tetragonal Li₂ScInO₄ (I-4m2, tetragonal), (100) facet, film 6.4 angstroms in thickness
functional: DFT (PBEsol)
ionization potential (IP): 5.3 eV

orthorhombic Pb₄SnS₅ (Immm, orthorhombic), (010) facet, film 8.7 angstroms in thickness
functional: r2SCAN meta-GGA
ionization potential (IP): 4.4 eV

hexagonal ZrSiC₂ (P6₃mc, hexagonal), (10-10) facet, film 5.7 angstroms in thickness
functional: DFT (PBEsol)
ionization potential (IP): 3.0 eV

molybdomenite (PbSeO₃), (001) facet, film 19.2 angstroms in thickness
functional: DFT (PBEsol)
ionization potential (IP): 5.7 eV

orthorhombic Zn₂SiO₄ (Pbam, orthorhombic), (010) facet, film 9.4 angstroms in thickness
functional: r2SCAN meta-GGA
ionization potential (IP): 5.8 eV

zinc-blende Si₀.₅Ge₀.₅ (F-43m, cubic), (110) facet, H-passivated thin film, t = 3.9 Å
functional: DFT (PBEsol)
ionization potential (IP): 5.0 eV

rhombohedral MgPbSSe (R3m, rhombohedral), (11-20) facet, film 8.1 angstroms in thickness
functional: HSE06 hybrid DFT
ionization potential (IP): 5.7 eV

Li2NbBiO6 (R-3), (11-20) surface, 10.4 Å film
functional: HSE06@PBE
ionization potential (IP): 8.4 eV